Computed values

PET-OMat-S (machine-learned potential) gives ordered Si$_{0.5}$Ge$_{0.5}$ (P3m1) a lowest Γ-point phonon frequency excluding acoustic modes (imaginary reported as negative) of 47.04 cm-1.

GGA-PBE predicts that InGaN2 (P3m1) (at 2 GPa) has a lowest Γ-point phonon frequency excluding acoustic modes (imaginary reported as negative) of 104.5 cm-1.

PET-OMat-S (machine-learned potential) gives half-Heusler HoPtSb a lowest Γ-point phonon frequency excluding acoustic modes (imaginary reported as negative) of 124.1 cm-1.

GFN1-xTB (tight binding) predicts that Al5PAs3Sb (Cm) has a lowest Γ-point phonon frequency excluding acoustic modes (imaginary reported as negative) of 17.11 cm-1.

PET-OMAD-S (machine-learned potential) predicts that L12 Pd$_3$Au has a lowest Γ-point phonon frequency excluding acoustic modes (imaginary reported as negative) of 125.2 cm-1.

PET-OMat-S (machine-learned potential) predicts that TiHfCN (P4/mmm) ((001) biaxial strain, ε = -1%) has a lowest Γ-point phonon frequency excluding acoustic modes (imaginary reported as negative) of 228.8 cm-1.

PET-OMAD-S (machine-learned potential) gives InGaPAs (P3m1) (under 2 GPa pressure) a lowest Γ-point phonon frequency excluding acoustic modes (imaginary reported as negative) of 45.39 cm-1.

SevenNet-0 (machine-learned potential) gives Ca3ZnSe4 (Pm-3m) a lowest Γ-point phonon frequency excluding acoustic modes (imaginary reported as negative) of -108.6 cm-1.

rVV10 predicts that BAs (Fmm2) has a lowest Γ-point phonon frequency excluding acoustic modes (imaginary reported as negative) of 128.1 cm-1.

GFN1-xTB (tight binding) gives SnGe$_7$Si$_4$ (Cm) a lowest Γ-point phonon frequency excluding acoustic modes (imaginary reported as negative) of 38.92 cm-1.

GGA-PBE gives Ge$_3$C (P3m1) a lowest Γ-point phonon frequency excluding acoustic modes (imaginary reported as negative) of 51.61 cm-1.

MACE-MPA-0 (machine-learned potential) predicts that RuNiAl$_4$ (R-3m) has a lowest Γ-point phonon frequency excluding acoustic modes (imaginary reported as negative) of 85.99 cm-1.